K3NbO2Se2 (Fmm2)
functional: rMS-RPBEl
formation enthalpy: -1.69 eV/atom

Ga2Sn2Bi (P4/mbm)
functional: HSE06
remark: doubtful: it includes the strain energy of another functional's geometry
formation enthalpy: 0.13 eV/atom

CdSn5S6 (C2/m)
functional: r2SCAN
formation enthalpy: -0.44 eV/atom

Al1 As3 Ga4 In1 N3 (P1, No. 1)
functional: LDA
remark: doubtful: it includes the strain energy of another functional's geometry
formation enthalpy: -0.47 eV/atom

Ca3 Zn1 (Pnma, No. 62)
functional: MACE-MPA-0 (machine-learned potential)
formation enthalpy: -0.14 eV/atom

S1 Sb2 Se1 Te1 (C2/m, No. 12)
functional: rev-vdW-DF2
formation enthalpy: -0.26 eV/atom

Bi2 Ca1 In2 (P6_3/mmc, No. 194)
functional: r2SCAN
formation enthalpy: -0.43 eV/atom

Co7 Pt3 (C2/m, No. 12)
functional: SevenNet-0 (machine-learned potential)
formation enthalpy: -0.05 eV/atom

As1 In4 P3 S8 Se8 (C2, No. 5)
functional: r2SCAN
formation enthalpy: -0.40 eV/atom

CaRuAsF (P4/nmm)
functional: GAM
remark: doubtful: it includes the strain energy of another functional's geometry
formation enthalpy: -1.70 eV/atom

Ge1 Mg2 Pb3 Se8 Sn2 (C2/m, No. 12)
functional: PBEsol
formation enthalpy: -0.60 eV/atom

BeZnGe2As4 (I-42m)
functional: HSE06
remark: doubtful: it includes the strain energy of another functional's geometry
formation enthalpy: -0.23 eV/atom